DFT results

Calculations on a neutral Sc vacancy in LaScAl2 (space group Fm-3m) (32-atom cell, from the pure elements) with HSE (remark: doubtful: it includes the strain energy of another functional's geometry) yield a formation energy of 2.15 eV.

Calculations on the point defect Ta_Pt[0] (next to 8 Pt and 4 V) in Pt₆TaV (space group P4/mmm) (32-atom cell, from the pure elements) with DFT-LDA (remark: doubtful: it includes the strain energy of another functional's geometry) yield a formation energy of -0.20 eV.